DFT results

Formula & Case & Theory & Distance from the Mn centre to the nearest ligand C atom [angstrom] & Center-to-ligand d_max(Mn–C) [angstrom] & Mn–O distance [angstrom] & EtCp-Mn-O angle [degrees] \\
\hline
gaseous Mn(EtCp)(OH) & name: (ethylcyclopentadienyl)(hydroxo)manganese & ωB97X-D3(BJ) & 2.344 & 2.371 & 1.849 & 170 \\